V₈Rh (I4/mmm), neutral Rh_V defect (next to 8 V), supercell of 27 atoms / vdW-DF3-opt2 / D(E) averaged from about 0.4 eV below to about 0.4 eV above E_F 1.009 states/eV per atom
Fe2Si (P4/mmm), (101) surface, 10.5 Å film / BEEF-vdW / net spin moment 0.90 μB per atom
Ag₃PSe₄ (Pmn2₁), S_Se defect (site 1 of 3), 1 in every 16 substituted / HSE06 / substitution energy E_sub -0.16 eV
ilmenite-type nickel(II) titanate / LAK (remark: not the ground state) / largest single-site spin moment (m_max) 1.680 μB [experimental value: ordered moment 2.3 μB (for Ni, neutron diffraction)]
Cu2CrS4 (I-42m) / rVV10 / bulk modulus B 34 GPa
La2PtAl (R3m), (11-20) surface, 9.1 Å film / HSE12 / D(E) averaged from about 0.2 eV below to about 0.2 eV above E_F 0.602 states/eV per atom
pyrite-type tin dioxide (Pa-3), Ca_Sn defect, 1 in every 16 substituted / PBEsol / substitution energy E_sub 1.16 eV
C49-titanium disilicide, Mo_Ti defect, x_Mo = 25% / r²SCAN / D(E) averaged from about 0.4 eV below to about 0.4 eV above E_F 0.382 states/eV per atom
MgPt₂In (P4/mmm), Pb_In defect, 1 in every 8 substituted / AM05 (remark: doubtful: it includes the strain energy of another functional's geometry) / substitution energy E_sub 1.36 eV
Pd₂NiTe₆ (P-31m), (10-10) surface, 17.9 Å thick layer / PBEsol / D(E) averaged from about 0.2 eV below to about 0.2 eV above E_F 0.487 states/eV per atom
MgCd2SeTe2 (C2), neutral Mg vacancy, 24-atom cell, from the pure elements / HSE06 (remark: doubtful: it includes the strain energy of another functional's geometry) / defect formation energy 3.91 eV
SnPbGe₅Se₅Te₂ (Imm2) / SCAN+rVV10 (remark: doubtful: it includes the strain energy of another functional's geometry) / formation energy from the elements -0.19 eV/atom
YCo2Si2 (I4/mmm), neutral Co vacancy, 25-atom cell / r²SCAN / average nearest-neighbor outward relaxation at the defect site -0.175 Å / max. displacement of host atoms 0.190 Å
KRhSe₂ (P-3m1) / PBEsol / θ_D from the mean sound velocity 277.7 K
AgZnPS₂O₂ (C2) / PBEsol / mean high-frequency relative permittivity 4.681 / polarization-averaged long-wavelength refractive index 2.164
CdAt₂ (P-3m1), two-dimensional crystal, 3 ML / PBEsol / ionization potential (IP) 5.75 eV
wurtsalt ZnZrN₂, (11-20) surface, 6.5 Å thick layer / LDA / ionization potential (IP) 4.80 eV
aluminum titanate (Al₂TiO₅) (Cmc2₁), Si_Al defect (site 1 of 2), 1 in every 12 substituted / r²SCAN / substitution energy E_sub 2.15 eV
zinc-blende ZnS (F-43m), Sn substituting for Zn, 1 in 16 / r²SCAN / substitution energy E_sub 2.63 eV
Nb₆SeS (Pm-3) / r²SCAN / D(E) averaged from about 0.4 eV below to about 0.4 eV above E_F 0.524 states/eV per atom / ΔE_mix vs. Pm-3n Nb₃S and Pm-3n Nb₃Se 6.394 meV atom⁻¹
TiMoAl₄ (Imma), (110) surface, 8.2 Å thick layer / PBEsol+DMFT / highest long-lived on-site d-electron moment in the paramagnetic (PM) phase 0.554 μB / max. d-shell μ_inst 1.838 μB / QP mass enhancement 1.237
ZrNbMn₂ (Fm-3m), W_Nb defect, 1 in every 8 substituted / BEEF-vdW (remark: doubtful: it includes the strain energy of another functional's geometry) / substitution energy E_sub 0.16 eV
fluorite-type PtIn₂, Hf_In defect, 1 in every 16 substituted / PBEsol / D(E) averaged from about 0.4 eV below to about 0.4 eV above E_F 0.453 states/eV per atom
LaAl4 (I4/mmm), neutral Al vacancy (4-fold site), 25-atom cell, La-rich / PBEsol / defect formation energy 0.00 eV
Zr₂GaS₄ (P2/m) / BLYP / calculated VBM–CBM gap 0.00 eV
Na3GaF6 (R-3), Pb substituting for Ga, 1 in 4 / r²SCAN / calculated largest energy gap near the Fermi level 3.408 eV / calculated HOMO-LUMO energy gap ΔE_HL 0.576 eV
HfSnS₄ (P3m1), La_Hf defect (site 1 of 2), 1 in every 6 substituted / r2SCAN+D3(BJ) (remark: doubtful) / net spin magnetisation per cell 0.375 μB / largest single-site spin moment (m_max) 0.096 μB
YZrP₂ (R-3m), (10-10) surface, 8.8 Å thick layer / PBEsol / surface energy σ 2.01 J/m^2
RbCrSe₂ (R3m), (11-20) surface, 7.6 Å thick layer / HSE06 / net spin moment 0.75 μB per atom
Mn₃Al₉Si (P6₃/mmc), Mo_Mn defect, 1 in every 6 substituted / PBEsol (remark: doubtful) / substitution energy E_sub 0.48 eV
Ba₅Cr₅O₁₄ (P-3m1) / r²SCAN (remark: not the ground state) / formation energy from the elements -2.70 eV/atom
CoAgCu (C2/m), (110) surface, 10.1 Å thick layer / HSEsol / D(E) averaged from about 0.2 eV below to about 0.2 eV above E_F 0.239 states/eV per atom / degree of spin polarisation around E_F -10.05 %